Computed values

| Formula | Symmetry | Method | Result |
|---|---|---|---|
| Cu2ZnGeSe2S2 | Pmn21, no. 31 | r²SCAN | average volume per atom 20.1 Å³ per atom |
| alpha-GdB3O6 | - | HSE | calculated band-gap energy 7.27 eV |